Computed values

Calculations on trigonal Cd3Mg3Se4Te2 [P3m1, No. 156] with PET-OMAD-S+D3(BJ) (machine-learned potential) yield an E_form of -0.7 eV atom⁻¹.
Calculations on trigonal Ga2Co4Fe3 [P-3m1, No. 164] with r2SCAN (remark: doubtful: it includes the strain energy of another functional's geometry) yield an E_form of -0.2 eV atom⁻¹.
With rSCAN, we obtain for Ag2PbSiSe2Te2 [C2] (remark: doubtful: it includes the strain energy of another functional's geometry) an E_form of -0.3 eV atom⁻¹.
Calculations on cubic RhThP [F-43m, No. 216] with r2SCAN yield an E_form of -1.1 eV atom⁻¹.
With rev-vdW-DF2, we obtain for tetragonal Ga4Mn2Sc [I4/mmm, No. 139] (remark: doubtful: it includes the strain energy of another functional's geometry) an E_form of -0.3 eV atom⁻¹.
Calculations on orthorhombic GaPd2Ba [Pmmn, No. 59] with HSE06 yield an E_form of -0.8 eV atom⁻¹.
With AM05, we obtain for rhombohedral ordered InP0.8Sb0.2 [R3m, No. 160] (remark: doubtful: it includes the strain energy of another functional's geometry) an E_form of -0.2 eV atom⁻¹.
Calculations on ScRhPtSn [I-4m2] with LDA (remark: doubtful: it includes the strain energy of another functional's geometry) yield an E_form of -0.9 eV atom⁻¹.